| formula | space group | system | functional | remark | result |
|---|---|---|---|---|---|
| C14 TiZn2 | P63/mmc | (10-11) surface, ending in half a plane of Zn over 2 Zn | r2SCAN meta-GGA | - | surface energy 1.81 J/m2 |
| LaRhIn5 | P4/mmm | (100) surface, ending in half a plane of In over LaRhIn2 | r2SCAN meta-GGA | - | work function 3.94 eV |
| tetragonal Ge2LaPt2(101) | - | outermost layer PtGe, subsurface PtGe and PtGe | r2SCAN meta-GGA | - | work function 4.79 eV |
| monoclinic ZrO2 | P21/c | Sr on Zr's site next to Ta on Zr's site | HSE06 hybrid DFT | shallow levels aren't counted | lowest stable charge -2 e |
| Hf3N2O3 | Cmcm | nitrogen-site vacancy, in the growth that favours it most | r2SCAN with HSE06 band edges | further charges may be stable | formation energy with Fermi level at valence band top (charge +3) -3.96 eV; formation energy with Fermi level at valence band top (charge +2) -2.44 eV; formation energy with Fermi level at valence band top (charge +1) -0.41 eV; formation energy with Fermi level at valence band top (charge 0) 3.48 eV; formation energy with Fermi level at valence band top (charge -1) 7.44 eV; formation energy with Fermi level at valence band top (charge -2) 11.71 eV |
| MgO4Te | P2/c | fluorine incorporated on the oxygen sublattice, site 4g at 0.24 0.12 0.59, in equilibrium with the phases into which the crystal would decompose | r2SCAN with HSE06 band edges | - | formation energy with Fermi level at valence band top (charge +1) -1.43 eV; formation energy with Fermi level at valence band top (charge -1) 4.24 eV |
| TiNiCuIn | F-43m | (111) surface, ending in Cu over Ti | r2SCAN meta-GGA | - | work function 4.47 eV |
| C6H4CsNO3 | P21/c | Cs vacancy, in equilibrium with the phases into which the crystal would decompose | r2SCAN+rVV10 with HSE06 band edges | further charges may be stable | formation energy with Fermi level at valence band top (charge 0) 2.49 eV; formation energy with Fermi level at valence band top (charge -1) 3.85 eV |
| ordered Mg0.4Cd0.6Se | I-4m2 | small hole polaron | r2SCAN+rVV10 | no self-trapped carrier was found | trapping energy 0.00 eV |
| NbPd2 | Immm | Se at infinite dilution | r2SCAN meta-GGA | it replaces Pd | heat of solution at saturation 1.74 eV; change of volume 2.8 Å³ per solute atom |
| AgPtF6 | P-1 | (112) surface, ending in F over F and 4 F, from the bulk band edges | HSE06 hybrid DFT | - | ionization potential 8.95 eV |
| ordered Sn0.5Ge0.5Te | R3m | paired Ge-on-Sn and Sn-on-Ge antisites, charge: 0 | r2SCAN+rVV10 | - | energy to exchange two nearby atoms 0.08 eV |